{"formula": "TiTe", "sg": "P4/nmm", "case": "sheet, 2 layers", "xc": "DFT-LDA", "vacuum work function [eV]": 4.01}
{"formula": "cubic intermetallic TiAu2Al (110)", "sg": "Fm-3m, No. 225", "case": "slab thickness = 6.8 Å", "xc": "HSE06 hybrid DFT", "vacuum work function [eV]": 4.54}
{"formula": "tetragonal intermetallic AuCu2Zn (100)", "sg": "I4/mmm, No. 139", "case": "slab thickness = 3.8 Å", "xc": "DFT (PBEsol)", "vacuum work function [eV]": 4.76}
{"formula": "hexagonal intermetallic Ta2Ni3Al (10-10)", "sg": "P6_3/mmc, No. 194", "case": "slab thickness = 12.6 Å", "xc": "v2-sregTM", "vacuum work function [eV]": 4.44}
{"formula": "tetragonal intermetallic V3Cr (110)", "sg": "P4/mmm, No. 123", "case": "slab thickness = 6.2 Å", "xc": "HSE06 hybrid DFT", "vacuum work function [eV]": 4.97}
{"formula": "LaRhGe (lanthanum rhodium germanide)", "case": "film, in (11-20) orientation,, thickness: approx. 8 Å, indexing: ordered cell", "xc": "DFT (PBEsol)", "vacuum work function [eV]": 3.88}
{"formula": "cubic intermetallic TiFe2Rh (110)", "sg": "F-43m, No. 216", "case": "slab thickness = 4.2 Å", "xc": "DFT (PBEsol)", "remark": "doubtful", "vacuum work function [eV]": 4.49}
{"formula": "orthorhombic Sc4HfN5 (scandium hafnium nitride)", "sg": "Immm, No. 71", "case": "(010) face, slab thickness = 6.7 Å", "xc": "r2SCAN meta-GGA", "remark": "doubtful", "vacuum work function [eV]": 2.15}